SiGe3S4Se4 (space group Imm2) by rVV10 -> electron effective mass m* 0.19 m₀
Ba₂Mg₂As₂O (space group No. 139) by HSE -> electron effective mass m* 0.22 m₀
CaPbSSe (space group No. 160) by mTASK -> harmonic average of the effective mass of holes over crystal directions 0.330 m₀
MgZnS₂ (space group No. 115), +1% biaxial strain in the (001) plane by HSE -> calculated Eg^dir 3.629 eV
tau-MnAl (space group No. 123) by HISS (remark: doubtful) -> atomic volume 16.4 Å3/atom
La₂CoGa (space group No. 160) by PBEsol+DMFT -> max. long-lived d moment (PM state) 0.262 Bohr magnetons, instantaneous d-shell moment (maximum over sites) 1.507 Bohr magnetons, quasiparticle mass enhancement 1.196
MgTiPt₆ (space group No. 123) by HSE -> C33 334.0 GPa, C44 124.3 GPa, isotropic Poisson ratio (VRH) 0.307, aggregate compressional wave velocity VP 4.633 km/s, polycrystalline transverse sound velocity 2.443 km/s, ΘD (elastic) 330.2 K
cotunnite HfO₂, +1.2% biaxial strain in the (001) plane by RS-DDH -> calculated Eg^dir 5.190 eV; vs measured: unstrained HfO2 (phase not stated): smallest direct gap = 5.9 eV
V₂Si (space group No. 140) by SevenNet-l3i5 (machine-learned potential) -> bulk modulus K 198 GPa
ZnSc₂ZrN₄ (space group No. 82) by PET-MAD-S 1.6 (machine-learned potential) -> bulk modulus K 141 GPa
Mg₃Sc₂Fe (space group No. 123) by MACE-MPA-0 (machine-learned potential) -> bulk modulus K 53 GPa
SrPd₂SnP (space group No. 107) by r²SCAN -> ΔEf -0.80 eV atom⁻¹
LaPtNiSn (space group No. 160) by r²SCAN -> calculated VBM–CBM gap 0.00 eV
Cs₂TaSI₅ (space group No. 107) by GGA-PBEsol (remark: doubtful) -> ε∞ (isotropic average) 5.019, direction-averaged n(0) 2.240
Cs₂Ga₂SeTe₃ (space group No. 5) by r²SCAN -> softest optical mode frequency at q = 0 (negative if unstable) 28.33 cm-1, ε∞ (isotropic average) 5.936, direction-averaged n(0) 2.436
NbRuPdCu (space group Pmmm) by PBEsol+DMFT -> calculated VBM–CBM gap 0.00 eV
Cu4MnSe4 (space group I-42m), at 8 GPa by N12 -> calculated VBM–CBM gap 0.00 eV
Ca₃Al₂Te₆ (space group No. 146) by r²SCAN (remark: without LO-TO splitting) -> highest phonon wavenumber at q = 0 (without LO–TO splitting) 332 cm-1
InBiS (space group No. 12) by DFT-LDA -> calculated VBM–CBM gap 0.41 eV
La2PdSn3 (space group Cm) by HSE -> density of electronic states g(E) within roughly 0.2 eV on either side of the Fermi level 0.449 states/eV per atom
GaAl5P5As (space group Cm), +2% biaxial strain in the (001) plane by SCAN+rVV10 -> atomic volume 21.3 Å3/atom
KPdS₆Br (space group No. 149) by sX-LDA -> calculated VBM–CBM gap 0.00 eV
InGaNAs (space group No. 6) by GGA-PBEsol -> atomic volume 18.8 Å3/atom
Ti₂AgAl₈ (space group No. 123) by GGA-PBEsol -> softest optical mode frequency at q = 0 (negative if unstable) 89.91 cm-1, 300 K lattice-scattering resistivity in the basal plane 28.81 micro-ohm cm, phonon-limited resistivity along the c axis at room temperature 34.84 micro-ohm cm, electron-phonon coupling parameter 0.357, conduction-electron mean free path at room temperature 7.211 nm